DFT results

Task: estimate the sX-LDA result for ordered HfSi0.25Ge0.75 (Pm-3m, no. 221) (remark: doubtful: it includes the strain energy of another functional's geometry).
Answer: energy of mixing from HfSi and HfGe in the Fm-3m structure 2.340 meV/atom